Computed values

HSE06 (partly with r2SCAN force constants) + T-matrix and Boltzmann transport gives F on O's site in MgO in Fm-3m (charge +1, no free-carrier scattering, 1e20 defects/cm³) (remark: the same calculation in r2SCAN missed its lab check on dopants that give free carriers; the defect's scattering is probably a little low) a phonon thermal conductivity kph at 300 K for a Casimir length of 20 nm of 18.3 W m-1 K-1, a phonon thermal conductivity kph at 300 K for a Casimir length of 100 nm of 29.9 W m-1 K-1 and a phonon thermal conductivity kph at 300 K for a Casimir length of 1000 nm of 41.0 W m-1 K-1.
r2SCAN meta-GGA gives an O atom (bonded to 3 In and 1 Zn; to 3 In without the defect; 2.22 Å from the defect) at an O vacancy holding one H (charge +1; as H on metal; the missing O was bonded to 1 In and 3 Zn; nearest metals Zn at 2.0 Å, Zn at 2.1 Å, Zn at 2.4 Å, In at 2.5 Å and In at 3.0 Å) in a-In–Ga–Zn–O with cation ratio In:Ga:Zn = 3:1:1 (remark: not checked against measurements; a learned potential made the glass; without the cell's charged background, about 0.2 eV higher per unit of positive charge; with the core hole its sign may differ) an O 1s binding energy shift without final-state effects, relative to the O average in the defect-free film of 0.50 eV and an initial-state O 1s core-level binding energy shift relative to the same atom in the defect-free structure of 0.47 eV.
harmonic transition-state theory on RPBE//rev-vdW-DF2 predicts that CH3NH* → CH3N* + H* on the Si-terminated Mo3Si(110) surface has a log10 of the forward rate coefficient in s⁻¹ at 200 °C of -0.4, a log10 of the forward rate coefficient in s⁻¹ at 300 °C of 2.0, a log10 of the forward rate coefficient in s⁻¹ at 400 °C of 3.7 and a log10 of the backward rate constant in site⁻¹ s⁻¹ at 300 °C and unit coverages of 5.3.
r2SCAN+rVV10 predicts that brookite TiO2 with 1 Sr for Ti and 1 O vacancy in 8 formula units (lowest arrangement found, stress-free) (remark: this method missed its lab check; the brookite cell is partly reconstructed; these methods wrongly put other TiO2 phases below rutile; the brookite cell's phonons weren't tested) has an energy relative to rutile of -55.9 meV per formula unit.
LAK on r2SCAN geometries predicts that an In atom (bonded to 6 O at 2.11 to 2.61 Å) in low-density non-crystalline InGaZnO4 (mass density 4.75 g/cm³) (defect-free, melt-quenched sample 8) (remark: such values missed their lab check, which had only other elements; a learned potential made the glass) has a C_Q(¹¹⁵In) of 285 MHz.
optB88-vdW//rev-vdW-DF2 predicts that the reaction TiCpCl2* → TiCpCl* + Cl* on Si-terminated C54-TiSi2(111) (remark: the same calculation in rev-vdW-DF2 missed its lab check) has a forward barrier Ea,fwd, referenced to the adsorbed reactant of 0.27 eV.
LAK + Boltzmann transport with a constant mean free path gives Ni1 Ta1 Te2 in #53 (r2SCAN-relaxed structure, c < b < a) (remark: the same calculation in r2SCAN missed its lab check; without dispersion, so weakly bound layers or chains may lie too far apart; so anisotropic that a polycrystal's value can lie far from the mean) a Hall carrier density at 295 K from the absolute value of the average Hall coefficient of 1.24 ×10²² cm⁻³ and a Hall mobility μH at 295 K per nanometer of mean free path of 1.32 cm2/V·s.
transition-state theory on optB88-vdW//r2SCAN+rVV10 predicts that the reaction O-[C3H9Si]* + MoO2Cl2 → O-MoOCl2(O[C3H9Si])* at a full inhibitor layer of chlorotrimethylsilane (bound by SiMe3Cl + H* → SiC3H9* + HCl; 2.7 per nm²) on a-Al2O3 (7.2 OH/nm²) (1.11 nm² surface unit cell, gas-phase pressure of 10 Pa) (remark: not checked against measurements; one patch of a glass that a learned potential made; the product can fall back, so it assumes a further step that takes 1 s; the slab has a lower form; with estimated vibrations) has a log10 of the site-normalized net reaction rate in s⁻¹ at 250 °C, with competing channels neglected of -9.5, a log10 of the site-normalized net reaction rate in s⁻¹ at 400 °C, with competing channels neglected of -10.5 and a log10 of the site-normalized net reaction rate in s⁻¹ at 550 °C, with competing channels neglected of -11.2.
r2SCAN meta-GGA gives a Mg substitutional on Si in beta-trisilicon tetranitride a magnesium Bader net charge at a total defect charge of -1 of 1.70 e and a magnesium Bader net charge at a total defect charge of -2 of 1.70 e.
r2SCAN+rVV10 predicts that the etch step (*O)SiF3 + MeOH(g) → *OH + SiF3(OCH3)(g) (MeOH breaking the last Si-O back bond; once the site has reacted with 2 HF) on hydroxylated α-cristobalite SiO2(101) (4.9 OH/nm², single silanols) (lateral cell size: 1.63 nm²) (remark: the saddle covers only a later part of the step) has a Si-O distance at the transition state (a bond that the reaction forms) of 1.77 Å, a O-H distance at the transition state (a bond that the reaction forms) of 1.17 Å, an oxygen–hydrogen separation in the transition state for the bond that breaks of 1.27 Å, a silicon–oxygen separation in the transition state for the bond that breaks of 2.00 Å and a lower bound for the imaginary wavenumber at the transition state of 813 1/cm.
HSE06 on r2SCAN geometries predicts that a Ga atom (bonded to 5 O; 3.57 Å from the defect) at interstitial H (charge -1; as a hydroxyl; nearest metals Ga at 2.2 Å, Zn at 2.2 Å, Ga at 2.5 Å, Zn at 2.6 Å and In at 3.1 Å) in a-In–Ga–Zn–O with cation ratio In:Ga:Zn = 4:2:3 (remark: such values missed their lab check; a learned potential made the glass; metals trap two of the electrons, and in HSE06 such forms are almost never as stable as charge +1; includes a lasting rearrangement of the glass) has a ⁷¹Ga QCC (C_Q) of -11.8 MHz.
r2SCAN on r2SCAN+rVV10 geometries gives a surface Si atom (bonded to 4 Ni and Si, and to I of the adsorbate; 0.1 Å above the adsorbate-free surface's top heavy atom) beside reacted HI (split into I (on Si) and H (on Si)) on bare NiSi(010), in the setting Pnma, whose b is the shortest axis (coverage 0.89 per nm²) (remark: the thin slab distorts; the surface is metastable, as it has a lower form; other products may be lower) a Bader charge on Si in the ground state of 0.61 e and a q_Bader(Si) with the core hole (hole charge included) of -0.27 e.
transition-state theory on HSE06-D3(BJ)//r2SCAN+rVV10 gives the reaction Ru(dmbd)(CO)3 → Ru(dmbd)(CO)2* + CO (Ru(dmbd)(CO)3 = tricarbonyl(2,3-dimethylbutadiene)ruthenium) on H-passivated Si(100)-2×1 with each dimer atom bonded to one H (1.18 nm² surface unit cell, gas-phase pressure of 10 Pa) (remark: r2SCAN+rVV10 missed its lab check on sticking probabilities; with estimated vibrations) a log10 of the site-normalized net reaction rate in s⁻¹ at 150 °C, with competing channels neglected of -12.2, a log10 of the site-normalized net reaction rate in s⁻¹ at 250 °C, with competing channels neglected of -9.9, a log10 of the site-normalized net reaction rate in s⁻¹ at 350 °C, with competing channels neglected of -8.3 and a log10 of the site-normalized net reaction rate in s⁻¹ at 450 °C, with competing channels neglected of -7.1.
DFT-LDA gives O-deficient orthorhombic Pca2_1 Hf0.5Zr0.5O2 with uncompensated vacancies on 4.69% of the O sites (stress-free, one Hf16Zr16O61 SQS, monodomain, 1 = long axis, 3 = polarization direction with fluorite as the nonpolar reference) (remark: not checked against measurements) a piezoelectric tensor component d33 of -6.1 pm/V, a piezoelectric tensor component d31 of 0.1 pm/V, a piezoelectric tensor component d32 of -1.9 pm/V, a piezoelectric tensor component d15 of -1.4 pm/V, a piezoelectric tensor component d24 of 8.1 pm/V and a substrate-clamped piezoelectric response d33,f along c of -6.82 pm/V.
r2SCAN meta-GGA gives 4H-SiC (P63mc) with N on 1.56% of the C sites (7.6×10²⁰ cm⁻³) (periodic array of neutral dopants, site beside 4 Si (quasi-cubic), at the undoped r2SCAN lattice, site symmetry 3m, no spin-orbit coupling) (remark: not checked against measurements; another form is close in energy, and other methods may prefer it) a VBM shift upon doping, with host-core alignment of -0.026 eV, a spectral weight retained by the valence band edge of 97 %, a N character at the top of the valence band of 0.4 %, a CBM energy of the doped crystal relative to the pristine CBM, after alignment at the host cores of -0.082 eV, a CBM spectral weight of 95 % and a percentage contribution of nitrogen to the conduction band minimum (CBM) of 1.9 %.
r2SCAN-D4//ωB97X-D3(BJ) gives the gas-phase dissociative electron attachment e⁻ + SnCl3(NiPr2) → SnCl2(NiPr2)⁻ + Cl (remark: not checked against measurements) a thermochemical threshold Eth(0 K) of 0.26 eV.
transition-state theory on r2SCAN+rVV10 with PBEsol's prefactor predicts that a homoepitaxial W adatom on W(211) (remark: this method missed its lab check on barriers; the program warned about an electronic state; the slab's magnetism may be an artefact) has a single-path hopping rate in the most favourable direction at 25 °C of 0.010 s⁻¹, a single-path hopping rate in the most favourable direction at 100 °C of 7.7 s⁻¹, a single-path hopping rate in the most favourable direction at 250 °C of 15000 s⁻¹ and a single-path hopping rate in the most favourable direction at 400 °C of 960000 s⁻¹.
r2SCAN meta-GGA predicts that Cl substituting for Mo at the coincidence interface of tetragonal MoSi2(110) with bcc Ta(110) (one solute atom per 1.06 nm², with Ta strained 1.4% and -3.1% to fit a 3:7 surface-cell match at 24.7° rotation) (remark: not checked against measurements; an idealized interface, with no sites tried inside the Ta; a lower, rearranged form isn't counted) has a minimum segregation energy over all sites, relative to a substitutional site in bulk MoSi2 (negative if bound) of -2.94 eV.
LAK gives the O vacancy in Mo(110)/a-Al2O3/Mo(110) with Δn_O = +6.2 nm⁻² (1.2 Å from the terminating plane of the electrode at interface 1, local bonding 1 Al + 3 Mo, density per area 8.9×10¹³ cm⁻²) (remark: one site in one model; not checked against measurements) a formation energy with EF at the electrode Fermi level, relative to O2 molecules of 3.83 eV, an E_scav(O), this site → interstitial in the electrode interior (negative = exothermic) of 2.80 eV and an interface segregation energy of O from this site, nearer interface (negative if favourable) of -0.83 eV.
PBE0-D3(BJ)//ωB97X-D3(BJ) predicts that the gas-phase dissociative electron attachment e⁻ + TiCpCl → TiCp + Cl⁻ (remark: not checked against measurements; a ground state's spin is unsure) has a thermochemical threshold Eth(0 K) of 1.92 eV.
r2SCAN-D4//ωB97X-D3(BJ) gives dissociative electron attachment to gas-phase SnF(NH2)2 forming NH2⁻ and SnF(NH2) (remark: not checked against measurements) a thermochemical threshold Eth(0 K) of 0.66 eV.
ωB97M-V//ωB97X-D3(BJ) gives the gas-phase ion-pair formation e⁻ + MgCl(OtBu) → Mg(OtBu)⁺ (rearranged) + Cl⁻ + e⁻ (remark: not checked against measurements) a thermochemical threshold Eth(0 K) of 8.27 eV.
r2SCAN with HSE06 band edges gives a P substitutional on Al in ordered Sc0.125Al0.875N in #8 (ordered alloy, Wyckoff position 2a, coordinated by 4 N at an average distance of 1.91 Å) (remark: a further charge may be stable) a maximum stable charge state of 2 e.
optB88-vdW//rev-vdW-DF2 predicts that the reaction MoH(Cp)* → Mo(Cp)* + H* on Mo(321) (remark: this method puts whole depositions too far uphill) has a ΔE_rxn (species adsorbed separately) of -0.09 eV.
HSE06 hybrid DFT gives an O vacancy near the interface of orthorhombic Hf0.5Zr0.5O2(100) on amorphous SiO2 (5.7 Å into the orthorhombic Hf0.5Zr0.5O2 from interface 2, at a site bonded to 2 Hf + 1 Zr) (remark: one site in one model; shallow levels aren't counted; the defect moves or rebonds away from this site) a lowest-formation-energy charge state at the VBM of orthorhombic Hf0.5Zr0.5O2 of 2 e and a stable charge state (EF at CBM of orthorhombic Hf0.5Zr0.5O2) of -2 e.
r2SCAN ΔSCF on r2SCAN+rVV10 geometries gives a Ta atom (bonded to 5 Cl, and to Ni of the surface) of intact adsorbed TaCl5 on clean NiAl(110) surface (adsorbed at an areal density of 1.08/nm²) (remark: its lab check passed, but had no case like this; its calibration, in a metal, may not carry over; less sure for a transition metal in a compound) a Ta 4f7/2 core-electron binding energy (CEBE) from EF on a scale anchored to one measured line of 24.63 eV.
harmonic transition-state theory on rev-vdW-DF2 predicts that ring-opening reaction of cyclo[CCCH2CHCHCHCHCH]* to adsorbed CH2CHCHCHCHCHCC over Cu(111) (remark: this method missed its lab check on barriers) has a log10 of the forward rate coefficient in s⁻¹ at 200 °C of 5.4, a log10 of the forward rate coefficient in s⁻¹ at 300 °C of 7.0, a log10 of the forward rate coefficient in s⁻¹ at 400 °C of 8.0 and a log10 kr (s⁻¹) for the reverse reaction at 300 °C of 6.8.
ωB97M-V/SMD//B3LYP-D4 with no outer waters predicts that the aqueous conversion of [Al(C6H8N3O2)(H2O)3]²⁺ (octahedral, singlet, ligand bound by 1 amine N, 1 carboxyl O and 1 ring N, protonated at ring N) to [Al(C6H9N3O2)(OH)(H2O)3]²⁺ (octahedral, singlet, ligand bound by 1 carboxyl O and 1 ring N, protonated at amine N and ring N) (balanced by liquid water; ligand, in any protonation state: L-histidinate) (remark: not checked against measurements) has a change in standard Gibbs free energy at 25 °C of 11.5 kJ mol⁻¹.
ωB97X-D3(BJ) gives the gas-phase reaction HfCpCl3 + B(OH)(OSiH3)2 → Hf(OB(OSiH3)2)Cl3 + CpH (second reactant: a molecular model of boron's hydroxyl; surface modeled: silica) an entropy change of the reaction at 298 K and 1 bar of 1.3 J/(mol K) and a zero-point energy correction to the reaction enthalpy of -5.9 kJ mol⁻¹.
transition-state theory on r2SCAN-D4//PBE0-D3(BJ) predicts that the gas-phase reaction SiMe3(NEtMe) → SiMe3(NHMe) + C2H4 (remark: not checked against measurements) has a log10 k_uni (s⁻¹) in the high-pressure limit at 200 °C of -16.3, a log10 k_uni (s⁻¹) in the high-pressure limit at 300 °C of -11.2 and a log10 k_uni (s⁻¹) in the high-pressure limit at 400 °C of -7.5.
ωB97X-D3(BJ) predicts that the transition state of the gas-phase reaction WCl5 + SiH(NH2)3 → WHCl4 + SiCl(NH2)3 (doublet path; second reactant: a molecular model of a hydride on nitride; surface modeled: silicon nitride) (remark: another of the model's groups binds in the highest saddle, which may lie too low) has a modulus of the imaginary frequency ω‡ of 126 1/cm, an internuclear distance R(W–Si) of the additional bond between the two reactant fragments of 2.79 Å, a Mayer bond index of the additional W–Si bond joining the two reactants of 0.27, an internuclear distance R(W–N) of the additional bond between the two reactant fragments of 2.20 Å, a Mayer bond index of the additional W–N bond joining the two reactants of 0.57 and a sum of Hirshfeld atomic charges Σq over the fragment from reactant 1 of -0.32 e.
r2SCAN+rVV10 predicts that Ta(NtBu)(NEt2)3 adsorbed on hydroxylated monoclinic HfO2(-111), with 2.3 terminal OH and 2.3 bridging OH per nm² (non-dissociative adsorption, θ = 0.57 nm⁻²) (remark: at best metastable, as a reacted form is lower in r2SCAN+rVV10) has a q_ads (Bader, net) of 0.03 e and an adsorption-induced vacuum level shift of -0.38 eV.